First-principles data

crystal  symmetry  method  shear modulus μ [GPa]  E-modulus [GPa]
ZrNb₂Al₄  I4/mmm  r2SCAN  95  231
double perovskite La₂MgPtO₆  -  r2SCAN  71  186